crystal & symmetry & case & theory & calculated maximum bandgap in the neighbourhood of the Fermi energy [eV] & calculated energy gap between occupied and unoccupied states [eV] \\
\hline
ordered In0.5Al0.5P0.75As0.25 & Fmm2, #42 & Si(Al), 1 in every 8 substituted & r2SCAN+D4 & 1.478 & 0.000 \\